Simulation summary

[r2SCAN] Y3ScAg2 [P4/mmm]: atomic volume = 25.6 Å³/atom
[HSE06] MgSc2Zn [P4/mmm], (110) facet, thickness t = 4.7 Å: N(E) within ~0.2 eV of E_F = 0.519 states/eV per atom
[r2SCAN] CrFe2Ni9 [P4/mmm], neutral Ni vacancy (site 3 of 4), 48-atom cell, from the pure elements: defect formation energy = 1.87 eV
[HSE06] SrMnGe [P4/nmm], (100) surface, 7.9 Å film (remark: doubtful: it includes the strain energy of another functional's geometry): surface energy σ = 1.21 J m-2
[MGGAC] AgAuCuSn, (010)-oriented film, about 9 Å thick, orientation given in the ordered crystal's axes, with indium in place of the outermost silver: N(E) within ~0.2 eV of E_F = 0.365 states/eV per atom
[PBEsol] Bi4Si3O12 [I-43d], Zr substituting for Bi, 1 in 8: net spin magnetization integrated over the cell = 1 Bohr magnetons, largest single-site spin moment (m_max) = 0.170 Bohr magnetons
[SCAN] Cd4HgSeTe4 [P1] (remark: doubtful: it includes the strain energy of another functional's geometry): enthalpy of mixing ΔH_mix from the I-4 end members Cd5SeTe4 and Hg5SeTe4 = 4.959 meV atom⁻¹
[HSE06] Ag5Al4 [I4/mmm], point defect C_i[0], 27-site supercell: N(E) within ~0.4 eV of E_F = 0.280 states/eV per atom
[rVV10] InTeH [P1], Zr substituting for In (site 2 of 2), 1 in 8 (remark: doubtful: the moment doesn't fit the electron count, so bands are partly filled on this k-mesh): net spin magnetization integrated over the cell = 0.779 Bohr magnetons, largest single-site spin moment (m_max) = 0.286 Bohr magnetons
[LDA] MgZn3S4 [I-42m], point defect Au_Mg, substitution level 1/4 (remark: doubtful): net spin magnetization integrated over the cell = 0.102 Bohr magnetons, largest single-site spin moment (m_max) = 0.026 Bohr magnetons
[HSE06] SrCF [C2/m], (010) facet, thickness t = 8.1 Å: calculated minimum direct energy gap = 4.587 eV
[PBEsol] Co2AgAl4 [R3m], point defect Fe_Co (3-fold site), substitution level 1/8: energy of substitution = 0.08 eV